First-principles data

GGA-PBEsol gives tetragonal LaLuAl$_{2}$O$_{6}$ (P4/mmm) a m$_{e}$* of 0.49 m₀.

In the lab, Si3N4 (amorphous) shows an electron mass of 0.5 m_e (film, approximate value). GFN1-xTB (tight binding) gives cubic Si$_{3}$N$_{4}$ ((110)-plane biaxial strain: -1.6%) a m$_{e}$* of 1.03 m₀.

GFN1-xTB (tight binding) gives hexagonal WMoSe$_{4}$ (P-6m2) ((0001)-plane biaxial strain: -0.8%) a m$_{e}$* of 0.74 m₀.

GGA-PBEsol predicts that monoclinic GaAl$_{6}$P$_{7}$ (Cm) (-3% (010) biaxial strain, out-of-plane dimension fixed) has a m$_{e}$* of 0.32 m₀.

PBE+rVV10L predicts that Ba2ZrPbO6 (Fm-3m) (-1% biaxial strain in the (001) plane) (remark: doubtful) has a m$_{e}$* of 0.36 m₀.

GGA-PBE predicts that rhombohedral Li$_{2}$VNbO$_{6}$ (R3) (using the Li$_{2}$TaNbO$_{6}$ cell parameters) (remark: doubtful) has a m$_{e}$* of 2.15 m₀.

GGA-PBEsol gives orthorhombic K$_{2}$SbNbO$_{6}$ (Pmm2) a m$_{e}$* of 0.25 m₀.

GGA-PBE gives monoclinic ScYAl$_{4}$N$_{6}$ (Cm) a m$_{e}$* of 0.79 m₀.

PBEsol+U gives Mg3Zn2CdS3Se3 (P31m) (+2.4% uniaxial strain along [0001], other dimensions held) a m$_{e}$* of 0.16 m₀.

optB88-vdW predicts that triclinic K$_{2}$Li$_{8}$TaNbO$_{10}$ (P1) ((010)-plane biaxial strain: +0.8%) (remark: doubtful) has a m$_{e}$* of 5.35 m₀.

GGA-PBEsol gives cubic RbMnF$_{3}$ (-4.5% (001) biaxial strain, out-of-plane dimension fixed) a m$_{e}$* of 0.46 m₀.

revPBE+D3(BJ) gives Ca4NSbBr2 (I-4m2) (at 3 GPa) a m$_{e}$* of 0.39 m₀.

LAK predicts that orthorhombic NaIO$_{2}$Cl$_{2}$ (Cmcm) (remark: doubtful) has a m$_{e}$* of 0.97 m₀.

GGA-PBE predicts that trigonal GaIn$_{2}$BN$_{4}$ (P3m1) has a m$_{e}$* of 0.12 m₀.

r²SCAN gives baddeleyite-type HfO$_{2}$ (uniaxial strain ε = +2.4% along [010]) a m$_{e}$* of 1.23 m₀.

r²SCAN gives trigonal In$_{6}$PAs$_{5}$ (P3m1) (remark: doubtful: the gap is so narrow that the bands may be inverted) a m$_{e}$* of 0.02 m₀.

GGA-PBEsol gives tetragonal LiCuCl$_{2}$ (P4/mmm) a m$_{e}$* of 0.33 m₀.

TPSS predicts that monoclinic NaLi$_{3}$C$_{2}$O$_{6}$ (C2/m) (external pressure of 12 GPa) has a m$_{e}$* of 1.74 m₀.

In the lab, unstrained TiO2 (anatase, I41/amd) shows an electron mass of 1 m_e (approximate). GGA-PBE gives TiO$_{2}$(B) (C2/m) (uniaxially strained by +2% along [010], zero transverse strain) a m$_{e}$* of 2.23 m₀.

GGA-PBEsol predicts that monoclinic Ga$_{4}$Al$_{3}$P$_{7}$ (Cm) (using the Ga$_{4}$Al$_{3}$As$_{7}$ cell parameters) has a m$_{e}$* of 0.09 m₀.

PBEsol+U predicts that orthorhombic Pb$_{2}$SrTi$_{3}$O$_{9}$ (Amm2) (using the Ba$_{2}$SrTi$_{3}$O$_{9}$ cell parameters) has a m$_{e}$* of 0.86 m₀.

r²SCAN predicts that cubic In$_{4}$As$_{3}$P (P-43m) has a m$_{e}$* of 0.02 m₀.

WC predicts that Mg3O2S (P-3m1) has a m$_{e}$* of 0.27 m₀.

r2SCAN+rVV10 predicts that KNa2SbCl6 (P4/m) has a m$_{e}$* of 0.25 m₀.

PBEsol+D3(BJ) gives BaCaSn2O6 (P4/mmm) a m$_{e}$* of 0.19 m₀.

r²SCAN gives orthorhombic SnSi$_{2}$C$_{3}$ (Imm2) a m$_{e}$* of 0.29 m₀.

r2SCAN+rVV10 predicts that hexagonal W$_{3}$MoSe$_{8}$ (P-6m2) has a m$_{e}$* of 0.55 m₀.

GGA-PBE gives orthorhombic MgHf$_{2}$O$_{5}$ (Cmcm) (uniaxial strain ε = +0.75% along [001]) a m$_{e}$* of 0.48 m₀.

GLLB-SC gives orthorhombic Mg$_{3}$ZnS$_{3}$Se (Pmm2) (-3% (001) biaxial strain, out-of-plane dimension fixed) a m$_{e}$* of 0.28 m₀.

GGA-PBE gives trigonal GaAlP$_{2}$ (P3m1) (uniaxial strain ε = +1% along [0001]) a m$_{e}$* of 0.30 m₀.

LDA gives Al2PAs (P3m1) a m$_{e}$* of 0.31 m₀.

optB88-vdW gives trigonal WMoSe$_{2}$Te$_{2}$ (P3m1) (external pressure of 0.5 GPa) a m$_{e}$* of 0.47 m₀.